Calculated properties

compound; symmetry; system; functional; remark; result
CaGaAlTe4; #125; -; PBEsol; -; "elastic constant C13 16.18 GPa; elastic constant C33 81.01 GPa; elastic constant C44 18.70 GPa; Poisson's ratio (Hill average) 0.264; longitudinal speed of sound in a polycrystal 3.238 km/s; transverse speed of sound in a polycrystal 1.833 km/s"
NbVO5; Ama2; -; mBEEF; -; theoretical smallest direct gap 2.439 eV
alpha-PtO2; #164; -; LDA; -; volume 11.1 Å³/atom
Ti4PtZn; Cmmm; on the lattice of Hf4PtZn; r2SCAN; -; density of states within about 0.2 eV of the Fermi level 0.917 states/eV per atom
Pt2CuAl; #47; -; RPA@r²SCAN; -; energy of formation -0.72 eV/atom
W2RuCu; #65; -; rSCAN; doubtful; mean Fermi velocity 4.928 10⁵ m/s
HgCN2; #14; -1.5% equibiaxial strain in (010); r²SCAN+rVV10; -; "energy relative to the unstrained cell 1.575 meV/atom; mean in-plane stress, positive in tension -1.162 GPa"
Cs2MnF2Cl4; I4/mmm; -; rMS-RPBEl; -; mean electron mass 2.46 m_e
HfSn3S7Se; #160; -; PBEsol; doubtful: two programs disagree under PBEsol; hole mass (harmonic mean over directions) 0.975 m_e
HfSi2GeO8; Cmm2; at 4.5 GPa; HSE06; -; theoretical smallest direct gap 4.763 eV
Ca2Au2AsBi; #156; -; HSE06; -; lowest optical phonon at the zone centre (negative if imaginary) 46.90 cm⁻¹
Ba2PbSrO4; Cmmm; -; optB88-vdW; -; "shear modulus (Hill average) 46.11 GPa; Young's modulus (Hill average) 117.0 GPa; highest zone-centre vibration of the computed cell 425.6 cm⁻¹; Poisson's ratio (Hill average) 0.269; longitudinal speed of sound in a polycrystal 4.665 km/s; transverse speed of sound in a polycrystal 2.622 km/s"
In2Ga3AlP6; P-4m2; -; PET-MAD-S 1.6 (machine-learned potential); -; volume 22.0 Å³/atom
Pd2In; R3m; -; r²SCAN+D3(BJ)-ATM; -; volume 17.0 Å³/atom
KFeO3; #146; -; MACE-MPA-0+D3(BJ) (machine-learned potential); -; "shear modulus (Hill average) 26.04 GPa; Young's modulus (Hill average) 66.79 GPa; Poisson's ratio (Hill average) 0.282; longitudinal speed of sound in a polycrystal 5.080 km/s; transverse speed of sound in a polycrystal 2.798 km/s; elastic Debye temperature 382.8 K"
LuOH; #166; -; HSE06; -; volume 11.8 Å³/atom